Calculated properties

PBEsol's harmonic phonons, and in part a learned potential's expansion of a structure that it relaxed and DFT didn't predicts that antifluorite Na2Po has a zero-point shift of the gap of -84 meV, a shift of the gap at 300 K from the static crystal's of -230 meV and a change of the gap with temperature near 300 K of -0.624 meV/K.